We ran r²SCAN on Nb2IrAl3 [P63/mmc] and found that its ΔH<sub>f</sub> is -0.7 eV per atom.
When intermetallic BaEu<sub>4</sub>Y<sub>4</sub> [I4/mmm] is calculated with r²SCAN, the ΔH<sub>f</sub> is 0.1 eV per atom.
We ran optPBE-vdW on K<sub>2</sub>SrBe<sub>2</sub>F<sub>8</sub> (potassium strontium beryllium fluoride) [R-3m] (remark: doubtful: it includes the strain energy of another functional's geometry) and found that its ΔH<sub>f</sub> is -3.5 eV per atom.
We ran r²SCAN on intermetallic HfCuSn [P6<sub>3</sub>/mmc] and found that its ΔH<sub>f</sub> is -0.3 eV per atom.
We ran GGA-PBEsol on Sc<sub>2</sub>PdSi<sub>2</sub> (scandium palladium silicide) [C2/m] and found that its ΔH<sub>f</sub> is -1.0 eV per atom.
When intermetallic Sc<sub>3</sub>Pb<sub>7</sub> [Cmmm] is calculated with r²SCAN, the ΔH<sub>f</sub> is -0.3 eV per atom.
When intermetallic Au<sub>3</sub>Ag<sub>4</sub>Co<sub>2</sub>In<sub>3</sub> [P3m1] is calculated with SevenNet-l3i5 (machine-learned potential), the ΔH<sub>f</sub> is 0.2 eV per atom.
When cubic perovskite LaTiO<sub>3</sub> is calculated with GGA-PBEsol, the ΔH<sub>f</sub> is -3.3 eV per atom.
We ran vdW-DF-C09 on CaTaO<sub>2</sub> (calcium tantalum oxide) [C2/m] and found that its ΔH<sub>f</sub> is -2.4 eV per atom.
We ran r²SCAN on intermetallic Ru<sub>6</sub>CoAg [Pm-3] and found that its ΔH<sub>f</sub> is 0.6 eV per atom.
When CsErS2 [P63/mmc] is calculated with PET-OMat-S (machine-learned potential) (remark: not the ground state), the ΔH<sub>f</sub> is -1.8 eV per atom.
We ran GGA-PBEsol on Ba<sub>3</sub>GeS<sub>4</sub> [P4/mmm] and found that its ΔH<sub>f</sub> is -1.6 eV per atom.
When intermetallic LaCu<sub>2</sub>Ga<sub>2</sub> [P4/nmm] is calculated with HSE, the ΔH<sub>f</sub> is -0.5 eV per atom.
We ran AM05 on In<sub>5</sub>Ga<sub>2</sub>As<sub>7</sub> (indium gallium arsenide) [R3m] (remark: doubtful: it includes the strain energy of another functional's geometry) and found that its ΔH<sub>f</sub> is -0.2 eV per atom.
When potassium hypomanganate [I-42m] is calculated with HSE, the ΔH<sub>f</sub> is -1.6 eV per atom.
When MgHgZnCdS4 [Cm] is calculated with BEEF-vdW, the ΔH<sub>f</sub> is -0.8 eV per atom.